O-site vacancy in a low-density amorphous InGaZnO₄ model (5.24 g/cm³), site-averaged, O coordination: 1 In + 1 Ga + 2 Zn by r2SCAN (remark: a learned potential made the glass; not checked against measurements) -> ΔE_site relative to the average oxygen site (charge +2) -0.12 eV
pristine W(110), Cl atom (in Cl2HSi; bonded to Si) of reacted SiHCl3 (split into Cl2HSi (on W) and Cl (on W)), adsorption density 0.88 nm⁻² by RPBE ΔSCF on r²SCAN+rVV10 geometries (remark: not checked against measurements; other products may be lower) -> ΔE_B(Cl 2p3/2) relative to Si-bonded Cl in SiHCl₃ gas with the surface's pre-adsorption work function added -2.80 eV
one added water molecule (whole or as two hydroxyls) in amorphous Ga-Zn oxide (Ga:Zn = 2:1), at a site beside a void where it rests at charge 0 as two hydroxyls, with O bonded to Zn at 1.98 Å, Zn at 2.31 Å, and O bonded to Ga at 1.91 Å, Zn at 1.98 Å, Fermi level at the conduction band minimum, against water vapour by HSE06 (remark: a learned potential made the glass; not checked against measurements, and a related check on crystals missed; without dispersion; one site in one model; includes a lasting rearrangement of the glass) -> E_f (q = 0) -0.34 eV
gas-phase dissociative electron attachment e⁻ + MoEt → Mo + C2H5⁻ by CCSD(T)//ωB97X-D3(BJ) (remark: not checked against measurements) -> thermochemical threshold E_th(0 K) 2.08 eV
diamond cubic Si, C–Ga defect pair (Cᵢ–Ga_Si), charge 0, spin 1/2, about C2v symmetry, nucleus: Si with 4 Si at 2.35 to 2.36 Å, 8.95 Å from the atom with the most spin, mean of 4 alike by PBEsol on HSE06 geometries -> Voronoi atomic spin population ρ 0.003 electrons
methylated amorphous SiO2 (a model of SiOCH), with 2.8 Si-CH3 and 1.4 OH per nm², reaction O-H* + Ru(tmm)(CO)3 → O-Ru(CO)3(tmm·H)* (Ru(tmm)(CO)3 = tricarbonyl(trimethylenemethane)ruthenium) at a full inhibitor layer of butyltrihydroxysilane (bound by Si(nBu)(OH)3 → SiC4H11O3* + H*; 2.8 per nm²), 1.45 nm² cell by HSE06-D3(BJ)//r²SCAN+rVV10 (remark: not checked against measurements; from a constrained structure, not a true saddle; one patch of a glass that a learned potential made; the slab may have a lower form; the true top may be higher) -> transition-state energy relative to the separated reactants 1.77 eV, surface reaction barrier starting from the adsorbed state 2.36 eV, inhibitor-induced shift in transition-state energy (inhibited minus uninhibited surface, each at its best site) 1.33 eV
amorphous HfO2 with 6.7 OH per nm², reaction [C4H9S]* + Hf(NMe2)4 → NMe2* + [C4H9S]Hf(NMe2)3 (Hf(NMe2)4 = tetrakis(dimethylamido)hafnium) at a full inhibitor layer of butanethiol (bound by BuSH + OH* → C4H9S* + H2O; 3.3 per nm²), 1.19 nm² cell, gas at 10 Pa by transition-state theory on rev-vdW-DF2//r²SCAN+rVV10 (remark: not checked against measurements; from a constrained structure, not a true saddle; one patch of a glass that a learned potential made; with estimated vibrations) -> log10 of the rate constant from the adsorbed state in s⁻¹ at 250 °C -4.2
CCHCHCHC/MoSi₂(10-11) (hexagonal phase, Si termination) by optB88-vdW//rev-vdW-DF2 (remark: the same calculation in rev-vdW-DF2 missed its lab check) -> formation energy (reference species: CH₄(g), H₂(g)) 5.60 eV
Mo₃Si(110) slab with Si termination and an adsorbed layer of Si atoms, periodic surface cell of 1.35 square nanometres by rev-vdW-DF2 -> work function at a coverage of 0.7 per nm² 4.75 eV, mean Bader charge per adsorbate at 0.7 per nm² -0.14 e, work function at a coverage of 3.0 per nm² 4.78 eV, mean Bader charge per adsorbate at 3.0 per nm² -0.12 e, work function at a coverage of 5.9 per nm² 4.85 eV, mean Bader charge per adsorbate at 5.9 per nm² -0.12 e
wurtzite AlN in P6₃mc, no. 186, N self-interstitial (Nᵢ), charge -2, spin 1/2, about Cs symmetry, nucleus: Al with 4 N at 1.75 to 1.92 Å, 1.75 Å from the atom with the most spin by HSE06 (remark: this charge is never the stable one; the isotropic part lacks core polarization) -> isotropic ²⁷Al HFCC -17.1 MHz, axial part b of the aluminum-27 hyperfine interaction (A∥ = A_iso + 2b) 2.52 MHz
Co in P6₃/mmc, no. 194, brittle cleavage along a (0001) sheet of Ru solutes occupying Co lattice sites, 1 Ru per 4 primitive in-plane unit cells (planar density 4.78 × 10¹⁴ cm⁻²), electrically neutral cell, fracture plane between layers initially 1.98 Å apart by PBEsol -> largest site magnetic moment with the two halves pulled rigidly apart by 0.25 Å 1.76 μB, largest site magnetic moment with the two halves pulled rigidly apart by 0.45 Å 1.78 μB, largest site magnetic moment with the two halves pulled rigidly apart by 0.54 Å 1.78 μB, largest site magnetic moment with the two halves pulled rigidly apart by 0.65 Å 1.79 μB, largest site magnetic moment with the two halves pulled rigidly apart by 0.9 Å 1.79 μB, largest site magnetic moment with the two halves pulled rigidly apart by 1.4 Å 1.79 μB
Hg2Cd in I4/mmm, r2SCAN structure by LAK (remark: the lattice has imaginary phonons at 295 K in one or more functionals) -> average carrier speed at the Fermi level 14.0 ×10⁵ m/s
reaction CuI* → Cu* + I* on Al-terminated θ-CuAl2(001) precovered with 10.9 Al per nm², periodic surface cell of 1.46 square nanometres by r²SCAN+rVV10//rev-vdW-DF2 (remark: the same calculation in rev-vdW-DF2 missed its lab check on clean surfaces' barriers; an adsorbed state may be short-lived; it may split as it lands; the saddle has no imaginary mode on a rigid slab) -> forward barrier E_a,fwd, referenced to the adsorbed reactant 0.11 eV
amorphous In-Ga oxide (In:Ga = 1:1), O atom (bonded to 3 In and 1 Ga; 2.65 Å from the defect) at interstitial H (charge +1; as a hydroxyl; nearest metals In at 2.7 Å, In at 2.7 Å, Ga at 2.8 Å, In at 2.8 Å and In at 2.9 Å) by r2SCAN (remark: not checked against measurements; a learned potential made the glass; includes a lasting rearrangement of the glass; without the cell's charged background, about 0.2 eV higher per unit of positive charge; with the core hole its sign may differ) -> O 1s binding energy shift in the initial-state approximation, relative to the O mean in the pristine film 0.21 eV, O 1s binding energy shift without final-state effects, relative to the same atom in the absence of the defect 0.20 eV
a 4-layer stack of WSe2 in AbA BaB AcA CaC stacking, sites lettered from the bottom, anions in capitals by rev-vdW-DF2 (remark: not checked against measurements) -> distance between neighboring atomic planes at the interface of layers 1 and 2 from the bottom 3.176 Å, distance between neighboring atomic planes at the interface of layers 2 and 3 from the bottom 3.185 Å, distance between neighboring atomic planes at the interface of layers 3 and 4 from the bottom 3.175 Å
cyclo[CH₂CH₂CH₂CHCH]* on Ni-terminated δ-Ni₂Si(100) (b < a < c setting) by r²SCAN+rVV10//rev-vdW-DF2 (remark: the same calculation in rev-vdW-DF2 missed its lab check on binding energies) -> harmonic Gibbs free energy of adsorption at 10 Pa and 200 °C -0.46 eV, harmonic Gibbs free energy of adsorption at 10 Pa and 300 °C -0.19 eV, harmonic Gibbs free energy of adsorption at 10 Pa and 400 °C 0.08 eV
one K atom on a free-standing trigonal-prismatic (1H) WS₂ monolayer missing one S atom from its upper face, saddle-point geometry for through-sheet diffusion by r²SCAN+rVV10 -> h above the central plane of the sheet -0.78 Å, electrons lost by K according to Bader charge analysis 0.61 e, Hirshfeld spin population of K, N↑ − N↓ 0.04 μB, total magnetic moment 1 μB, shortest K–W distance d_min 2.45 Å, shortest K–S distance d_min 2.50 Å
Si-doped orthorhombic Pbcn Hf₀.₅Zr₀.₅O₂ with 3.12% of cation sites doped, stress-free, Zr₁₆Hf₁₅SiO₆₄ SQS supercell, one configuration by r²SCAN+rVV10 (remark: not checked against measurements) -> pseudocubic lattice parameter, shortest axis 4.942 Å, intermediate-length cell edge in the pseudocubic setting 5.169 Å, largest of the three pseudocubic cell lengths 5.636 Å
cyclo[CCCHCHCHCH]* -> cyclo[CCCCHCHCH]* + H* on Al-terminated Al₃Ti(110) by rev-vdW-DF2 -> stretched C-H bond length in the TS geometry (bond breaking) 1.50 Å, ν‡ (magnitude of the imaginary frequency, fixed slab) 918 cm-1, total net Bader charge of the adsorbed species in the TS geometry -2.88 e, ΔE_ZPE‡ for the forward reaction -0.22 eV
Zn in P6₃/mmc, no. 194, (0001) I3 (T2) stacking fault by PBEsol on r²SCAN geometries (remark: not checked against measurements) -> planar fault energy 110 mJ/m²
a shorted capacitor of wurtzite Al0.67Sc0.33N (0001) between Au(111) electrodes, 8 cation planes thick, ordered alloy with zigzag chains of the rarer cation, fcc Au strained to fit the film, abrupt single-domain model, planes counted from the interface that the polarization points away from by r²SCAN+rVV10 (remark: not checked against measurements; an electrode reconstructed) -> local density of states at the Fermi energy in cation plane 1 0.012 per eV per cation, local density of states at the Fermi energy in cation plane 2 0.0085 per eV per cation, local density of states at the Fermi energy in cation plane 3 0.00079 per eV per cation, local density of states at the Fermi energy in cation plane 4 0.00024 per eV per cation, local density of states at the Fermi energy in cation plane 5 0.00018 per eV per cation, local density of states at the Fermi energy in cation plane 6 0.00079 per eV per cation
antipolar orthorhombic (Pbca) ZrO2 with Y on 6.25% of the cation sites and compensating vacancies on 1.56% of the O sites, clamped to the polar phase's (111) plane at -3% biaxial strain, in its own lowest orientation, one quasi-random Zr30Y2O63 cell by r²SCAN+rVV10 (remark: not checked against measurements) -> pseudocubic lattice parameter, shortest axis 4.998 Å, intermediate-length cell edge in the pseudocubic setting 5.059 Å, largest of the three pseudocubic cell lengths 5.213 Å
parallel bilayer of HfS2 on H-MoTe2 in AbA BcA stacking, anion positions in capital letters, lowest plane first, strained to remove the lattice mismatch by HSE06-D3(BJ) on r²SCAN+rVV10 geometries (remark: not checked against measurements) -> Δφ (electrostatic potential in vacuum, above minus below) -46.2 mV
NH₂/NH-terminated a-Si₃N₄ (4.3 NH₂ nm⁻², 4.3 NH nm⁻²), etch step (*N)SiF3 + HF(g) + HF(g) → *NH + HF(g) + SiF4(g) (HF breaking the last Si-N back bond, with a second HF as the proton's relay; once the site has reacted with 2 HF; the site also has a dative bond to *NH2), target Si starting with three Si–F bonds (1.61, 1.61, 1.63 Å) and two Si–N bonds (1.73, 2.15 Å), 1.73 Å bond severed, in-plane cell area 1.16 nm² by r²SCAN+rVV10 (remark: one patch of a glass that a learned potential made; one site of one small amorphous model; the surface is metastable, as it has a lower form) -> slab HOMO energy vs. vacuum before the reaction step -4.94 eV, pre-reaction lowest unoccupied energy level of the slab with respect to vacuum -0.98 eV